DFT results

scalar-relativistic r²SCAN predicts that an isolated neutral Li–Tc atom pair (lowest-lying state found, rV(r)/(Z_1Z_2) in atomic units) (remark: not checked against measurements) has a Coulomb screening factor for atoms 0.1 Å apart of 0.474, a Coulomb screening factor for atoms 0.125 Å apart of 0.409, a Coulomb screening factor for atoms 0.15 Å apart of 0.355, a Coulomb screening factor for atoms 0.2 Å apart of 0.276, a Coulomb screening factor for atoms 0.25 Å apart of 0.224 and a Coulomb screening factor for atoms 0.3 Å apart of 0.185. scalar-relativistic r²SCAN predicts that an isolated neutral Hg–Pb atom pair (lowest-lying state found, rV(r)/(Z_1Z_2) in atomic units) (remark: not checked against measurements; lacks spin-orbit coupling, which matters here) has a Coulomb screening factor for atoms 2 Å apart of 0.000110, a Coulomb screening factor for atoms 2.2 Å apart of 3.88e-05, a Coulomb screening factor for atoms 2.4 Å apart of 4.93e-06, a Coulomb screening factor for atoms 2.6 Å apart of -9.85e-06 and a Coulomb screening factor for atoms 2.8 Å apart of -1.5e-05. scalar-relativistic r²SCAN gives an isolated pair of neutral Be and Ga atoms (lowest electronic state found, the interaction energy over the bare nuclei's repulsion) (remark: not checked against measurements) a Coulomb screening factor for atoms 1.4 Å apart of 0.00401, a Coulomb screening factor for atoms 1.5 Å apart of 0.00263, a Coulomb screening factor for atoms 1.6 Å apart of 0.00159, a Coulomb screening factor for atoms 1.8 Å apart of 0.000322, a Coulomb screening factor for atoms 2 Å apart of -0.000572 and a Coulomb screening factor for atoms 2.2 Å apart of -0.00106. scalar-relativistic r²SCAN gives an isolated pair of neutral Co and Pb atoms (lowest electronic state found, the interaction energy over the bare nuclei's repulsion) (remark: not checked against measurements) a Coulomb screening factor for atoms 0.35 Å apart of 0.0863, a Coulomb screening factor for atoms 0.4 Å apart of 0.0674, a Coulomb screening factor for atoms 0.45 Å apart of 0.0537, a Coulomb screening factor for atoms 0.5 Å apart of 0.0431, a Coulomb screening factor for atoms 0.6 Å apart of 0.0275 and a Coulomb screening factor for atoms 0.7 Å apart of 0.0179. scalar-relativistic r²SCAN predicts that an isolated pair of neutral Mo and W atoms (lowest electronic state found, the interaction energy over the bare nuclei's repulsion) (remark: not checked against measurements) has a Coulomb screening factor for atoms 0.8 Å apart of 0.0110, a Coulomb screening factor for atoms 0.9 Å apart of 0.00731 and a Coulomb screening factor for atoms 1 Å apart of 0.00480. scalar-relativistic r²SCAN predicts that an isolated neutral Al–As atom pair (lowest-lying state found, rV(r)/(Z_1Z_2) in atomic units) (remark: not checked against measurements) has a Coulomb screening factor for atoms 0.5 Å apart of 0.0698, a Coulomb screening factor for atoms 0.6 Å apart of 0.0486, a Coulomb screening factor for atoms 0.7 Å apart of 0.0326, a Coulomb screening factor for atoms 0.8 Å apart of 0.0221, a Coulomb screening factor for atoms 0.9 Å apart of 0.0154 and a Coulomb screening factor for atoms 1 Å apart of 0.0111. scalar-relativistic r²SCAN gives an isolated neutral He–Xe atom pair (lowest-lying state found, rV(r)/(Z_1Z_2) in atomic units) (remark: this method missed its lab check on noble gases' repulsion below 80 eV) a Coulomb screening factor for atoms 2.4 Å apart of 0.000703, a Coulomb screening factor for atoms 2.6 Å apart of 0.000387, a Coulomb screening factor for atoms 2.8 Å apart of 0.000209, a Coulomb screening factor for atoms 3 Å apart of 0.000112 and a Coulomb screening factor for atoms 3.25 Å apart of 5.09e-05. scalar-relativistic r²SCAN predicts that an isolated neutral I–Bi atom pair (lowest-lying state found, rV(r)/(Z_1Z_2) in atomic units) (remark: not checked against measurements; lacks spin-orbit coupling, which matters here) has a Coulomb screening factor for atoms 1.2 Å apart of 0.00320, a Coulomb screening factor for atoms 1.3 Å apart of 0.00233, a Coulomb screening factor for atoms 1.4 Å apart of 0.00171, a Coulomb screening factor for atoms 1.5 Å apart of 0.00125, a Coulomb screening factor for atoms 1.6 Å apart of 0.000913 and a Coulomb screening factor for atoms 1.8 Å apart of 0.000456. scalar-relativistic r²SCAN gives an isolated neutral Cu–Xe atom pair (lowest-lying state found, rV(r)/(Z_1Z_2) in atomic units) (remark: not checked against measurements) a Coulomb screening factor for atoms 0.3 Å apart of 0.126, a Coulomb screening factor for atoms 0.35 Å apart of 0.0988, a Coulomb screening factor for atoms 0.4 Å apart of 0.0794, a Coulomb screening factor for atoms 0.45 Å apart of 0.0632, a Coulomb screening factor for atoms 0.5 Å apart of 0.0502 and a Coulomb screening factor for atoms 0.6 Å apart of 0.0330. scalar-relativistic r²SCAN gives an isolated neutral F–Zn atom pair (lowest-lying state found, rV(r)/(Z_1Z_2) in atomic units) (remark: not checked against measurements) a Coulomb screening factor for atoms 0.45 Å apart of 0.0832, a Coulomb screening factor for atoms 0.5 Å apart of 0.0666, a Coulomb screening factor for atoms 0.6 Å apart of 0.0443, a Coulomb screening factor for atoms 0.7 Å apart of 0.0305, a Coulomb screening factor for atoms 0.8 Å apart of 0.0212 and a Coulomb screening factor for atoms 0.9 Å apart of 0.0142. scalar-relativistic r²SCAN predicts that an isolated neutral C–Bi atom pair (lowest-lying state found, rV(r)/(Z_1Z_2) in atomic units) (remark: not checked against measurements) has a Coulomb screening factor for atoms 0.5 Å apart of 0.0579, a Coulomb screening factor for atoms 0.6 Å apart of 0.0395 and a Coulomb screening factor for atoms 0.7 Å apart of 0.0272. scalar-relativistic r²SCAN predicts that an isolated neutral Cr–I atom pair (lowest-lying state found, rV(r)/(Z_1Z_2) in atomic units) (remark: not checked against measurements) has a Coulomb screening factor for atoms 2.2 Å apart of -0.000253. scalar-relativistic r²SCAN predicts that an isolated neutral Mg–Zn atom pair (lowest-lying state found, rV(r)/(Z_1Z_2) in atomic units) (remark: not checked against measurements) has a Coulomb screening factor for atoms 1.1 Å apart of 0.00808, a Coulomb screening factor for atoms 1.2 Å apart of 0.00597, a Coulomb screening factor for atoms 1.3 Å apart of 0.00454, a Coulomb screening factor for atoms 1.4 Å apart of 0.00352, a Coulomb screening factor for atoms 1.5 Å apart of 0.00276 and a Coulomb screening factor for atoms 1.6 Å apart of 0.00219. scalar-relativistic r²SCAN predicts that an isolated neutral Ni–Sr atom pair (lowest-lying state found, rV(r)/(Z_1Z_2) in atomic units) (remark: not checked against measurements) has a Coulomb screening factor for atoms 1.2 Å apart of 0.00300, a Coulomb screening factor for atoms 1.3 Å apart of 0.00194, a Coulomb screening factor for atoms 1.4 Å apart of 0.00120, a Coulomb screening factor for atoms 1.5 Å apart of 0.000691, a Coulomb screening factor for atoms 1.6 Å apart of 0.000355 and a Coulomb screening factor for atoms 1.8 Å apart of -1.08e-05. scalar-relativistic r²SCAN gives an isolated neutral He–F atom pair (lowest-lying state found, rV(r)/(Z_1Z_2) in atomic units) (remark: not checked against measurements) a Coulomb screening factor for atoms 0.05 Å apart of 0.739, a Coulomb screening factor for atoms 0.07 Å apart of 0.667, a Coulomb screening factor for atoms 0.1 Å apart of 0.579, a Coulomb screening factor for atoms 0.125 Å apart of 0.518, a Coulomb screening factor for atoms 0.15 Å apart of 0.462 and a Coulomb screening factor for atoms 0.2 Å apart of 0.365. scalar-relativistic r²SCAN gives an isolated neutral N–Al atom pair (lowest-lying state found, rV(r)/(Z_1Z_2) in atomic units) (remark: not checked against measurements) a Coulomb screening factor for atoms 0.7 Å apart of 0.0475, a Coulomb screening factor for atoms 0.8 Å apart of 0.0350, a Coulomb screening factor for atoms 0.9 Å apart of 0.0256, a Coulomb screening factor for atoms 1 Å apart of 0.0177, a Coulomb screening factor for atoms 1.1 Å apart of 0.0111 and a Coulomb screening factor for atoms 1.2 Å apart of 0.00592. scalar-relativistic r²SCAN predicts that an isolated neutral P–Ge atom pair (lowest-lying state found, rV(r)/(Z_1Z_2) in atomic units) (remark: not checked against measurements) has a Coulomb screening factor for atoms 0.2 Å apart of 0.263, a Coulomb screening factor for atoms 0.25 Å apart of 0.205, a Coulomb screening factor for atoms 0.3 Å apart of 0.160, a Coulomb screening factor for atoms 0.35 Å apart of 0.126, a Coulomb screening factor for atoms 0.4 Å apart of 0.101 and a Coulomb screening factor for atoms 0.45 Å apart of 0.0827. scalar-relativistic r²SCAN predicts that an isolated pair of neutral Fe and Cd atoms (lowest electronic state found, the interaction energy over the bare nuclei's repulsion) (remark: not checked against measurements) has a Coulomb screening factor for atoms 1.3 Å apart of 0.00296, a Coulomb screening factor for atoms 1.4 Å apart of 0.00212, a Coulomb screening factor for atoms 1.5 Å apart of 0.00150, a Coulomb screening factor for atoms 1.6 Å apart of 0.00104, a Coulomb screening factor for atoms 1.8 Å apart of 0.000465 and a Coulomb screening factor for atoms 2 Å apart of 0.000169. scalar-relativistic r²SCAN gives an isolated pair of neutral He and Zn atoms (lowest electronic state found, the interaction energy over the bare nuclei's repulsion) (remark: not checked against measurements) a Coulomb screening factor for atoms 0.6 Å apart of 0.0553, a Coulomb screening factor for atoms 0.7 Å apart of 0.0395, a Coulomb screening factor for atoms 0.8 Å apart of 0.0281, a Coulomb screening factor for atoms 0.9 Å apart of 0.0199, a Coulomb screening factor for atoms 1 Å apart of 0.0143 and a Coulomb screening factor for atoms 1.1 Å apart of 0.0105. scalar-relativistic r²SCAN gives an isolated neutral Sn–Re atom pair (lowest-lying state found, rV(r)/(Z_1Z_2) in atomic units) (remark: not checked against measurements) a Coulomb screening factor for atoms 0.4 Å apart of 0.0610, a Coulomb screening factor for atoms 0.45 Å apart of 0.0475, a Coulomb screening factor for atoms 0.5 Å apart of 0.0376, a Coulomb screening factor for atoms 0.6 Å apart of 0.0247, a Coulomb screening factor for atoms 0.7 Å apart of 0.0165 and a Coulomb screening factor for atoms 0.8 Å apart of 0.0111. scalar-relativistic r²SCAN gives an isolated Ne⁰–Ne⁰ atom pair (lowest-lying state found, rV(r)/(Z_1Z_2) in atomic units) (remark: this method missed its lab check on noble gases' repulsion below 80 eV) a Coulomb screening factor for atoms 0.8 Å apart of 0.0369, a Coulomb screening factor for atoms 0.9 Å apart of 0.0313, a Coulomb screening factor for atoms 1 Å apart of 0.0249, a Coulomb screening factor for atoms 1.1 Å apart of 0.0181, a Coulomb screening factor for atoms 1.2 Å apart of 0.0126 and a Coulomb screening factor for atoms 1.3 Å apart of 0.00859. scalar-relativistic r²SCAN gives an isolated neutral Al–Cd atom pair (lowest-lying state found, rV(r)/(Z_1Z_2) in atomic units) (remark: not checked against measurements) a Coulomb screening factor for atoms 1.8 Å apart of 0.000851, a Coulomb screening factor for atoms 2 Å apart of 0.000376, a Coulomb screening factor for atoms 2.2 Å apart of 0.000101, a Coulomb screening factor for atoms 2.4 Å apart of -4.79e-05 and a Coulomb screening factor for atoms 2.6 Å apart of -0.000118. scalar-relativistic r²SCAN gives an isolated neutral P–Ag atom pair (lowest-lying state found, rV(r)/(Z_1Z_2) in atomic units) (remark: not checked against measurements) a Coulomb screening factor for atoms 0.6 Å apart of 0.0442, a Coulomb screening factor for atoms 0.7 Å apart of 0.0316, a Coulomb screening factor for atoms 0.8 Å apart of 0.0223, a Coulomb screening factor for atoms 0.9 Å apart of 0.0151, a Coulomb screening factor for atoms 1 Å apart of 0.0103 and a Coulomb screening factor for atoms 1.1 Å apart of 0.00699. scalar-relativistic r²SCAN gives an isolated pair of neutral Sr and Pt atoms (lowest electronic state found, the interaction energy over the bare nuclei's repulsion) (remark: not checked against measurements; lacks spin-orbit coupling, which matters here) a Coulomb screening factor for atoms 1.1 Å apart of 0.00378, a Coulomb screening factor for atoms 1.2 Å apart of 0.00256, a Coulomb screening factor for atoms 1.3 Å apart of 0.00172, a Coulomb screening factor for atoms 1.4 Å apart of 0.00112, a Coulomb screening factor for atoms 1.5 Å apart of 0.000705 and a Coulomb screening factor for atoms 1.6 Å apart of 0.000411. scalar-relativistic r²SCAN predicts that an isolated neutral Ca–Hg atom pair (lowest-lying state found, rV(r)/(Z_1Z_2) in atomic units) (remark: not checked against measurements) has a Coulomb screening factor for atoms 1.3 Å apart of 0.00287, a Coulomb screening factor for atoms 1.4 Å apart of 0.00213, a Coulomb screening factor for atoms 1.5 Å apart of 0.00159, a Coulomb screening factor for atoms 1.6 Å apart of 0.00121, a Coulomb screening factor for atoms 1.8 Å apart of 0.000700 and a Coulomb screening factor for atoms 2 Å apart of 0.000404. scalar-relativistic r²SCAN predicts that an isolated neutral Ca–Sr atom pair (lowest-lying state found, rV(r)/(Z_1Z_2) in atomic units) (remark: not checked against measurements) has a Coulomb screening factor for atoms 0.6 Å apart of 0.0435, a Coulomb screening factor for atoms 0.7 Å apart of 0.0319, a Coulomb screening factor for atoms 0.8 Å apart of 0.0236, a Coulomb screening factor for atoms 0.9 Å apart of 0.0174, a Coulomb screening factor for atoms 1 Å apart of 0.0129 and a Coulomb screening factor for atoms 1.1 Å apart of 0.00971. scalar-relativistic r²SCAN gives an isolated pair of neutral Ag and La atoms (lowest electronic state found, the interaction energy over the bare nuclei's repulsion) (remark: not checked against measurements; r2SCAN's free La atom has a configuration that isn't the lowest in CCSD(T)) a Coulomb screening factor for atoms 1.8 Å apart of 0.000341, a Coulomb screening factor for atoms 2 Å apart of 0.000122, a Coulomb screening factor for atoms 2.2 Å apart of 1.67e-06 and a Coulomb screening factor for atoms 2.4 Å apart of -7.15e-05. scalar-relativistic r²SCAN predicts that an isolated neutral Sc–Rb atom pair (lowest-lying state found, rV(r)/(Z_1Z_2) in atomic units) (remark: not checked against measurements) has a Coulomb screening factor for atoms 0.6 Å apart of 0.0424, a Coulomb screening factor for atoms 0.7 Å apart of 0.0309, a Coulomb screening factor for atoms 0.8 Å apart of 0.0228, a Coulomb screening factor for atoms 0.9 Å apart of 0.0167, a Coulomb screening factor for atoms 1 Å apart of 0.0122 and a Coulomb screening factor for atoms 1.1 Å apart of 0.00912. scalar-relativistic r²SCAN predicts that an isolated pair of neutral Cd and Bi atoms (lowest electronic state found, the interaction energy over the bare nuclei's repulsion) (remark: not checked against measurements) has a Coulomb screening factor for atoms 0.9 Å apart of 0.00855, a Coulomb screening factor for atoms 1 Å apart of 0.00608 and a Coulomb screening factor for atoms 1.1 Å apart of 0.00432. scalar-relativistic r²SCAN gives an isolated neutral Te–Ba atom pair (lowest-lying state found, rV(r)/(Z_1Z_2) in atomic units) (remark: not checked against measurements) a Coulomb screening factor for atoms 0.35 Å apart of 0.0860, a Coulomb screening factor for atoms 0.4 Å apart of 0.0685, a Coulomb screening factor for atoms 0.45 Å apart of 0.0552, a Coulomb screening factor for atoms 0.5 Å apart of 0.0450, a Coulomb screening factor for atoms 0.6 Å apart of 0.0298 and a Coulomb screening factor for atoms 0.7 Å apart of 0.0209. scalar-relativistic r²SCAN gives an isolated neutral Co–Os atom pair (lowest-lying state found, rV(r)/(Z_1Z_2) in atomic units) (remark: not checked against measurements; r2SCAN's free Co atom has a configuration that isn't the lowest in CCSD(T); lacks spin-orbit coupling, which matters here) a Coulomb screening factor for atoms 1 Å apart of 0.00457, a Coulomb screening factor for atoms 1.1 Å apart of 0.00295, a Coulomb screening factor for atoms 1.2 Å apart of 0.00186, a Coulomb screening factor for atoms 1.3 Å apart of 0.00114, a Coulomb screening factor for atoms 1.4 Å apart of 0.000676 and a Coulomb screening factor for atoms 1.5 Å apart of 0.000374. scalar-relativistic r²SCAN gives an isolated neutral Rb–Y atom pair (lowest-lying state found, rV(r)/(Z_1Z_2) in atomic units) (remark: not checked against measurements) a Coulomb screening factor for atoms 0.7 Å apart of 0.0242, a Coulomb screening factor for atoms 0.8 Å apart of 0.0176, a Coulomb screening factor for atoms 0.9 Å apart of 0.0131, a Coulomb screening factor for atoms 1 Å apart of 0.00978, a Coulomb screening factor for atoms 1.1 Å apart of 0.00739 and a Coulomb screening factor for atoms 1.2 Å apart of 0.00559.